First-principles data

r2SCAN+rVV10 predicts that Ba3Sc2Bi4 [C2/m] has a 5d-projected local density of states at the Fermi level per eV per barium atom of 0.12, a 3d-projected local density of states at the Fermi level per eV per scandium atom of 0.55, a 6s-projected local density of states at the Fermi level per eV per bismuth atom of 0.001 and a 6p-projected local density of states at the Fermi level per eV per bismuth atom of 0.032.